Calculated properties

Mo(110)-(2×1) with 0.5 ML of O in threefold hollow sites, surface Mo atom (bonded to 2 O, H and 10 Mo; 1.1 Å below the adsorbate-free surface's top heavy atom) beside reacted HF (split into F (on Mo) and H (on Mo)), areal coverage of 0.89 per square nanometer / r²SCAN on r²SCAN+rVV10 geometries (remark: other products may be lower) / ground-state Bader charge of Mo 0.75 e / Q_Bader of Mo (final state, incl. core-hole charge) 0.28 e